crystal & space group & functional & real dielectric function ε$_{1}$(633 nm) & imaginary relative permittivity (2nk) at 633 nm \\
\hline
Sc$_{2}$Pd$_{2}$Au & C2/c & DFT-r2SCAN & -0.22 & 15 \\
La$_{2}$NF$_{2}$ & P$\bar{3}$m1 & r2SCAN+rVV10 & 1.0 & 2.3 \\
Y$_{2}$NiGe$_{6}$ & Amm2 & DFT-r2SCAN & -0.72 & 23 \\
CaMgAg$_{4}$Zn$_{2}$ & R$\bar{3}$m & DFT-r2SCAN & -19 & 6.1 \\
YRu$_{2}$Al$_{2}$B & P4/mmm & DFT-r2SCAN & 2.0 & 11 \\
LaCoRh$_{2}$B & P4/mmm & DFT-r2SCAN & 11 & 28 \\
CaRh$_{2}$PdB & P4/mmm & DFT-r2SCAN & 2.0 & 26 \\
NbZn & P4/mmm & DFT-r2SCAN & 4.2 & 18 \\
Ag5SF4 & I4/m & DFT-r2SCAN & 2.9 & 1.9 \\
Ti$_{2}$W$_{2}$C$_{3}$ & C2/m & DFT-r2SCAN & 4.8 & 22 \\
VCo2Rh & P4/mmm & DFT-r2SCAN & 1.6 & 50 \\
Pd$_{5}$PtCu$_{6}$ & Cmmm & DFT-r2SCAN & -8.5 & 20 \\
HoPt2Si & Pnma & DFT-r2SCAN & 6.8 & 21 \\
WMo$_{3}$Te$_{2}$Se$_{2}$S$_{4}$ & P3m1 & r2SCAN+rVV10 & 17 & 8.5 \\
HfCoNiZn & F$\bar{4}$3m & DFT-r2SCAN & 1.8 & 21 \\
PdCu$_{3}$Al$_{2}$ & Fddd & DFT-r2SCAN & -9.4 & 9.1 \\
MoRh$_{6}$In & P4/mmm & DFT-r2SCAN & -2.3 & 56 \\
MgZrCuAg & F-43m & DFT-r2SCAN & 0.59 & 13 \\
Sr$_{3}$Au$_{2}$Sn$_{7}$ & P2/m & DFT-r2SCAN & -7.9 & 18 \\
Sr$_{3}$CaAl$_{8}$ & P3m1 & DFT-r2SCAN & -4.9 & 15 \\
Zr6MoBi2 & P-62m & DFT-r2SCAN & 1.8 & 22 \\
SrLa$_{5}$ & P4/mmm & DFT-r2SCAN & -9.1 & 21 \\
GdMg$_{2}$Ag & Fm$\bar{3}$m & DFT-r2SCAN & 0.68 & 15 \\
Hf3IrSi3 & C2/m & DFT-r2SCAN & 5.7 & 19 \\